| Formula | Symmetry | Case | Functional | Remark | Result |
|---|---|---|---|---|---|
| hydroxylated wurtzite ZnO(0001), with 5.6 bridging OH per nm² | - | surface O atom (bonded to H and Zn, and to Sn of the adsorbate; donating an H bond to O; 0.6 Å above the adsorbate-free surface's top heavy atom) beside the adsorbed product of the step O-SnCl3* + H2O → O-SnCl2(OH)* + HCl (earlier: SnCl4 binds at O-H and loses Cl as HCl), coverage 0.92 per nm² | HSE06 ΔSCF on r2SCAN+rVV10 geometries | its lab check passed, but had no case like this; the slab has an unscreened polarization field; the slab's own field lowers the top's lines by roughly 0.2 eV against the substrate's; the product may have lower forms | O 1s binding energy (referenced to the vacuum level of the adsorbate-free surface, calibrated to one measured line) 534.39 eV; oxygen 1s core-electron binding energy shift (ΔCEBE) from the same level in the substrate 1.28 eV |
| reaction Ta(NH2)Cp(CO)3* → Ta(NH2)Cp(CO)2* + CO* on N-terminated ε-TaN(10-11) | - | - | r2SCAN+rVV10//rev-vdW-DF2 | the same calculation in rev-vdW-DF2 missed its lab check; no saddle was found on the path | ΔE$_{max}$ of the proposed path vs. adsorbed reactant 0.14 eV |
| gallium mononitride | - | Mn$_\text{Ga}$–Li$_\text{i}$ complex, charge +1, spin 2, about C1 symmetry, nucleus: Ga with 4 N at 1.93 to 1.96 Å, 3.01 Å from the atom with the most spin | PBEsol on HSE06 geometries | - | Voronoi spin population of the atom 0.012 electrons |
| Ni$_2$Al$_3$ | P-3m1 | Br$_\text{i}$ defect, Br kicks out one Ni and occupies its site, Br$_2$ partial pressure of 1 bar, neglecting compound formation | r2SCAN | not checked against measurements; the lowest interstitial has a host atom off its site, which may take a high barrier to reach | common logarithm of the equilibrium Br-to-host atom ratio in solid solution at 100 °C -50.4; common logarithm of the equilibrium Br-to-host atom ratio in solid solution at 400 °C -29.8; common logarithm of the equilibrium Br-to-host atom ratio in solid solution at 800 °C -20.1 |
| ordered In$_{0.5}$Al$_{0.5}$P | P-4m2 | Nb$_\text{In}$ defect | DD-RSH-CAM | - | minimum Nb–P interatomic distance in charge state +2 2.40 Å; distance of the Nb atom from the lattice site, charge +2 0.03 Å; minimum Nb–P interatomic distance in charge state +1 2.44 Å; distance of the Nb atom from the lattice site, charge +1 0.02 Å; minimum Nb–P interatomic distance in charge state 0 2.46 Å; distance of the Nb atom from the lattice site, charge 0 0.01 Å |
| elementary reaction WO$_2$Cl$_2$* → WO$_2$Cl* + Cl* on Si-terminated WSi$_2$(112) (tetragonal phase) at a preadsorbed Si coverage of 14.5 nm⁻² | - | surface cell area 1.24 nm² | harmonic transition-state theory on RPBE//rev-vdW-DF2 | the surface itself rearranges; the search may have missed a lower arrangement of the layer; may be too fast, as any rise to the separated fragments isn't counted | log10 of the forward rate constant in s⁻¹ at 200 °C 3.8; log10 of the forward rate constant in s⁻¹ at 300 °C 5.1; log10 of the forward rate constant in s⁻¹ at 400 °C 6.1 |
| wolfram | - | Nb$_\text{W}$–V$_\text{W}$ complex, ground-state configuration along the migration path | r2SCAN | the same calculation in PBEsol missed its lab check | algebraically smallest eigenvalue of P$_{ij}$, the elastic dipole tensor (positive if the crystal expands) -8.7 eV; middle principal value of the elastic dipole tensor P$_{ij}$ (positive = expands the crystal) -6.6 eV; highest principal component of the elastic dipole tensor, P$_{max}$ (positive for expansion of the host) -6.6 eV |
| amorphous 2:1:1 indium-gallium-zinc oxide | - | O atom (bonded to 3 In and 1 Zn; to 2 In and 1 Zn without the defect; 2.90 Å from the defect) at interstitial H (charge -1; as H on metal; nearest metals In at 1.8 Å, In at 2.7 Å, Zn at 2.8 Å, Zn at 2.9 Å and Zn at 3.5 Å) | HSE06 on r2SCAN geometries | such values missed their lab check; a learned potential made the glass; usually not the lowest form at this charge | ¹⁷O quadrupolar coupling constant C_Q 4.18 MHz |
| Si-F hydrolysis of Si(SiH$_3$)$_3$-F by H2O (halogen-etched Si cluster model, aqueous) | - | microsolvated by 2 additional waters, in pure water, associative channel | r2SCAN-D4/SMD//B3LYP-D4 | this method missed its lab check; the change with temperature is unreliable | decadic logarithm of the Eyring–Polanyi rate per bond in s⁻¹ at 80 °C in neat water 1.4; decadic logarithm of the Eyring–Polanyi rate per bond in s⁻¹ at 160 °C in neat water 1.8 |
| interstitial O$_2$ molecule in amorphous In-Ga-Zn oxide (In:Ga:Zn = 2:1:3) | - | average over sites adjacent to voids | HSE06 | a learned potential made the glass; not checked against measurements, and a related check on crystals missed | effective U parameter (correlation energy) 0.12 eV |
| molybdenum | Im-3m | ordered substitutional alloy with Pb occupying 1/16 of the Mo sites, Mo$_{15}$Pb (Pm-3m), neutral cell, [100] uniaxial tension with lateral and shear stresses relaxed | r2SCAN | - | volume change at 15% tensile strain 4.4 %; volume change at 17.5% tensile strain 4.6 % |
| the aqueous conversion of [Hg(C2HO4)(H2O)5]⁺ (octahedral, singlet, ligand bound by 1 carboxyl O, protonated at carboxyl O) to [Hg(C2HO4)(H2O)3]⁺ (trigonal bipyramidal, singlet, ligand bound by 2 carboxyl O, protonated at carboxyl O) | - | balanced by liquid water; ligand, in any protonation state: oxalate | PBE0-D3(BJ)/SMD//B3LYP-D4 with no outer waters | not checked against measurements | ΔG°(25 °C) -1.7 kJ/mol |
| zinc-blende ZnS | - | Co$_\text{Zn}$ defect, M$_{tot}$ = 3 μ_B at q = 0, M$_{tot}$ = 2 μ_B at q = -1 | r2SCAN | - | configuration coordinate displacement ΔQ for the 0/-1 transition 2.08 amu^½ Å; largest shift in atomic position between the relaxed 0 and -1 charge states 0.15 Å |
| SiH$_2$Cl$_2$ on clean Au(111) | - | intact molecule, surface coverage 0.86 nm^-2 | r2SCAN+rVV10 | this method missed its lab check; the real surface's reconstruction is left out | adsorption energy (negative if bound) -0.52 eV |
| HCOOH* dissociation into COOH* + H* on the Ir(211) surface at an acac coverage of 1.6 nm⁻² | - | 1.82 nm² cell, acac: acetylacetonate | RPBE//rev-vdW-DF2 | the layer has a lower arrangement that the search missed; counts from the reactant's rearranged layer; the top may be too high, as its layer is in a higher form than the reactant's; the search may have missed a lower arrangement of the layer; any barrier to entering the layer is left out | E$_{TS}$ − E(gas-phase reactant) 0.01 eV |
| H at an interstitial site in amorphous In-Si oxide (In:Si = 5:1 at. ratio) | - | 155-atom supercell, sample 3 | HSE06 (relaxed in HSE06) + transition-state theory with r2SCAN prefactors | a learned potential made the glass; the activation energy is too high, to judge by measurements on In-Ga-Zn oxides | effective activation energy of defect diffusion, charge state +1, 100 to 400 °C 1.46 eV; base-10 logarithm of the diffusivity prefactor D$_0$ in cm²/s in the +1 charge state, 100–400 °C -1.0 |